[harmonic transition-state theory on optB88-vdW//rev-vdW-DF2] the reaction Ru(C6H6)(chd)* → Ru(cyclo[CH2CHCHCHCHCH])(C6H6)* + H* on Ru(0001) precovered with 7.5 CO per nm², 1.59 nm² cell, chd: 1,3-cyclohexadiene (remark: the same calculation in rev-vdW-DF2 missed its lab check on clean surfaces' barriers; may be too fast, as any rise to the separated fragments isn't counted): log10 k_fwd (s⁻¹) at 200 °C = 6.3, log10 k_fwd (s⁻¹) at 300 °C = 7.6, log10 k_fwd (s⁻¹) at 400 °C = 8.4
[harmonic transition-state theory on optB88-vdW//rev-vdW-DF2] reaction Rh(MeCp)(chd)* → Rh(cyclo[C(CH2)CHCHCHCH])(chd)* + H* on Rh(111) precovered with 5.7 NH per nm², 1.57 nm² cell, chd: 1,3-cyclohexadiene (remark: the same calculation in rev-vdW-DF2 missed its lab check on clean surfaces' barriers; the barrier may be far too high, as the path may not begin at the reactant's lowest pose; may be too fast, as any rise to the separated fragments isn't counted): log10 k_fwd (s⁻¹) at 200 °C = 0.8, log10 k_fwd (s⁻¹) at 300 °C = 2.9, log10 k_fwd (s⁻¹) at 400 °C = 4.4
[harmonic transition-state theory on RPBE//rev-vdW-DF2] SiH2Cl2(ads) → SiH2Cl(ads) + Cl(ads) on C54 TiSi2(111) (Si termination, CH3CH(CH3)O precoverage 4.4 nm⁻²), slab cell with a surface area of 1.36 nm² (remark: the surface itself rearranges; the layer rearranges into a lower form than its reference; an adsorbed state may be short-lived; the layer has a lower arrangement that the search missed; counts from the reactant's rearranged layer; the top may be too high, as its layer is in a higher form than the reactant's; the search may have missed a lower arrangement of the layer; getting through the layer probably has a higher barrier; the reactant is unbound in this method, so this means little): log10 k_fwd (s⁻¹) at 200 °C = -13.7, log10 k_fwd (s⁻¹) at 300 °C = -9.6, log10 k_fwd (s⁻¹) at 400 °C = -6.6
[harmonic transition-state theory on optB88-vdW//rev-vdW-DF2] Cu(CH3CH(CH3)NC(CH3)NC(CH3)CH3)(ads) → Cu(ads) + CH3CH(CH3)NC(CH3)NC(CH3)CH3(ads) on θ-CuAl2(101) (Al/Cu-terminated) (remark: the same calculation in rev-vdW-DF2 missed its lab check on barriers): log10 k_fwd (s⁻¹) at 200 °C = 10.1, log10 k_fwd (s⁻¹) at 300 °C = 10.6, log10 k_fwd (s⁻¹) at 400 °C = 10.9, 300 °C reverse rate constant per site at unit coverages, log10(k/s⁻¹) = 8.8
[harmonic transition-state theory on rev-vdW-DF2] the reaction CH3CHCH3* → CH3CCH3* + H* on Al-terminated NiAl(100) (remark: this method missed its lab check on barriers): log10 k_fwd (s⁻¹) at 200 °C = 2.1, log10 k_fwd (s⁻¹) at 300 °C = 4.0, log10 k_fwd (s⁻¹) at 400 °C = 5.4, 300 °C reverse rate constant per site at unit coverages, log10(k/s⁻¹) = 3.4
[harmonic transition-state theory on RPBE//rev-vdW-DF2] the reaction Si2Cl6* → 2 SiCl3* on Ni-terminated δ-Ni2Si(100) (axes b < a < c) precovered with 22.9 Ni per nm², 1.05 nm² cell (remark: the path may rise further; only an estimate, as no saddle converged; may be too fast, as any rise to the separated fragments isn't counted; further bonds break past the saddle; the reactant is unbound in this method, so this means little): log10 k_fwd (s⁻¹) at 200 °C = 10.7, log10 k_fwd (s⁻¹) at 300 °C = 10.9, log10 k_fwd (s⁻¹) at 400 °C = 11.1
[harmonic transition-state theory on optB88-vdW//rev-vdW-DF2] reaction Ir(C2H4)2(Cp)* → Ir(C2H4)(Cp)* + C2H4* on Ir(111) precovered with 7.4 O per nm², slab cell with a surface area of 1.61 nm² (remark: the same calculation in rev-vdW-DF2 missed its lab check on clean surfaces' barriers; the barrier may be far too high, as the path may not begin at the reactant's lowest pose; DFT didn't follow the whole path; may be too fast, as any rise to the separated fragments isn't counted): log10 k_fwd (s⁻¹) at 200 °C = 1.5, log10 k_fwd (s⁻¹) at 300 °C = 3.7, log10 k_fwd (s⁻¹) at 400 °C = 5.2
[harmonic transition-state theory on r²SCAN+rVV10//rev-vdW-DF2] surface reaction CC(O)CHC(C)O* → CCCHC(C)O* + O* over η2-CuAl(001) (Al/Cu termination, b < c < a setting) (remark: the same calculation in rev-vdW-DF2 missed its lab check on barriers; the surface itself rearranges): log10 k_fwd (s⁻¹) at 200 °C = 2.1, log10 k_fwd (s⁻¹) at 300 °C = 4.1, log10 k_fwd (s⁻¹) at 400 °C = 5.5, 300 °C reverse rate constant per site at unit coverages, log10(k/s⁻¹) = -2.8